When a Ga vacancy in GaInO$_4$Zn [#10] (Ga and Zn ordered in rows, charge 0, spin 1/2, about C1 symmetry, nucleus: Zn with 5 O at 1.95 to 2.24 Å, 2.94 Å from the atom with the most spin) is calculated with r2SCAN on HSE06 geometries (remark: the state is in doubt), the quadrupole coupling eQVzz/h of ⁶⁷Zn is 18.8 MHz and the net spin on the atom (in its Voronoi cell) is 0.003 electrons.
We ran PBEsol on HSE06 geometries on O-site N in wurtzite OZn (charge +2, spin 1/2, about Cs symmetry, nucleus: Zn with 2 O at 1.91 Å, 1 N at 1.93 Å and 2 Zn at 2.75 Å, 1.93 Å from the atom with the most spin) (remark: this charge is never the stable one) and found that its quadrupole coupling eQVzz/h of ⁶⁷Zn is 45.8 MHz and its net spin on the atom (in its Voronoi cell) is 0.008 electrons.